DFT results

Crystal & Symmetry & Case & Theory & Remark & Surface energy per unit area [J/m2] \\
\hline
Cs4Li4Cu2Ga2Se5S3 & P1 & (010) surface & r2SCAN & - & 0.39 \\
PdRuSbTe$_3$ (010) & P2$_1$ & - & r2SCAN+rVV10 & - & 0.78 \\
ZnTeO4 & P2/c & (11-1) surface & r2SCAN & - & 0.85 \\
Si$_{17}$O$_6$N$_{14}$ (10-1) & P2$_1$ & - & r2SCAN & - & 2.11 \\
Ta$_2$WCo$_3$Ga$_2$As (001) & C222 & ISPIN = 1 & r2SCAN & may be polar & 2.91 \\
InAlAs$_2$ (01-18) & R3m & - & r2SCAN+rVV10 & - & 0.80 \\
TiPd12 & Im-3 & (321) surface & r2SCAN & - & 1.71 \\
Al$_4$Si$_{13}$C$_{15}$PN$_3$ (11-21) & P3 & - & r2SCAN & may be polar & 3.44 \\